Simulation summary

Formula & Theory & Lowest-energy charge state for a mid-gap Fermi level [e] & Most positive thermodynamically stable charge [e] & Most negative thermodynamically stable charge [e] \\
\hline
isolated fluorine adatom on an unsupported 2H-MoS$_2$ monolayer & dielectric-dependent range-separated hybrid r2SCAN & 0.00 & 1 & -1 \\